Calculated properties

| Compound | Symmetry | Case | Functional | Remark | Result | experiment |
|---|---|---|---|---|---|---|
| La2Nb2SiO9 | C2/m | - | DFT (PBEsol) | doubtful: the gap is so narrow that the bands may be inverted | hole effective mass (harmonic mean over directions) 2.602 m_0 | - |
| RbCNS | Pbcm | - | DFT (LDA) | doubtful | hole effective mass (harmonic mean over directions) 1.387 m_0 | - |
| C2H8CdN2O4Te2 | P2_1/c | pressure: 8 GPa | HLE16 | doubtful | hole effective mass (harmonic mean over directions) 1.696 m_0 | - |
| GeH8 | I-4m2 | pressure: 1 GPa | HSE06+D3 | doubtful: two programs disagree under rev-vdW-DF2 | hole effective mass (harmonic mean over directions) 2.406 m_0 | - |
| MoSe2 | P-6m2 | at 4 GPa | r2SCAN+D3(BJ) | - | hole effective mass (harmonic mean over directions) 0.875 m_0 | MoSe2 (phase not stated): hole mass 0.67 m_e (monolayer, spin-resolved, lighter of two spin-split valence bands) |
| Ba2CdAs2 | Ibam | - | GLLB-SC | doubtful | hole effective mass (harmonic mean over directions) 0.457 m_0 | - |
| RbF | R3m | - | r2SCAN+D3(BJ)-ATM | doubtful | hole effective mass (harmonic mean over directions) 3.552 m_0 | - |
| InAl3SbAs3 | P3m1 | -2% biaxial strain in the (0001) plane | DFT (r2SCAN) | - | hole effective mass (harmonic mean over directions) 0.256 m_0; strain-induced change in total energy 9.757 meV atom⁻¹; avg. in-plane stress (+ = tension) -3.104 GPa | - |
| C18H4F4N4S4 | P-1 | - | DFT (LDA) | - | hole effective mass (harmonic mean over directions) 3.173 m_0 | - |
| C10H6Tl2F4N4 | C2/m | at 1 GPa | r2SCAN+D3(BJ) | doubtful | hole effective mass (harmonic mean over directions) 2.279 m_0 | - |
| YSbO4 | I41/amd | - | DFT (r2SCAN) | - | hole effective mass (harmonic mean over directions) 1.800 m_0; GH 49.11 GPa; Young's modulus (Voigt–Reuss–Hill average) 131.3 GPa; elastic stiffness constant C11 226.2 GPa; elastic stiffness constant C12 57.82 GPa | - |
| Rb2K2CdP2 | R-3m | - | BEEF-vdW | - | hole effective mass (harmonic mean over directions) 2.031 m_0; GH 7.37 GPa; Young's modulus (Voigt–Reuss–Hill average) 18.91 GPa; elastic stiffness constant C11 25.71 GPa; elastic stiffness constant C12 9.87 GPa | - |